First-principles data

We ran HSE06@PBE on a scheelite SrWO4(001) slab (space group I41/a) (5.9 Å thick film) and found that its theoretical band gap is 6.34 eV.